Computed values

formula & symmetry & functional & net magnetization [μB/atom] \\
\hline
ZnCdCu$_4$Ge$_2$O$_8$ & P2/c, No. 13 & HSEsol & 0.00 \\